formula, space group, functional, maximum squared thickness-shear coupling factor [%], "largest thin-film piezoelectric coefficient e31,f [C/m²]", "largest energy harvesting figure of merit e31,f²/ε [GPa]"
SrZrSi3O9, P-6c2, r2SCAN meta-GGA, 0.2, 0.11, 0.16